Mn5Co3N2 (Pmm2) (+2.4% shear strain between [010] and [100]) was studied in AM05 (remark: doubtful), where its magnetization M equals 0.75 μB/atom.
Within rev-vdW-DF2, VMo3S8 (P-6m2) (on the lattice of TaMo3S8) is found to have a magnetization M of 0.06 μB/atom.
Within DFT-PBEsol, an isolated sheet of MoCl3 (+1.2% biaxial strain in its plane) is found to have a magnetization M of 0.25 μB/atom.
LiFeNbO4 (Imma) (spins alternating (110) planes) was studied in DFT-PBE, where its magnetization M equals 0.00 μB/atom.
Within PBE+D3(BJ), WVS2Se2 (P3m1) (+1% biaxial strain in the (0001) plane) is found to have a magnetization M of 0.13 μB/atom.
Fe2Co5 (I4/mmm) was studied in DFT-r2SCAN, where its magnetization M equals 2.07 μB/atom.
KFeF3 (P4/mmm) was studied in DFT-r2SCAN, where its magnetization M equals 0.00 μB/atom.
Zr10Cr3Ge (Ama2) was studied in DFT-PBE, where its magnetization M equals 0.00 μB/atom.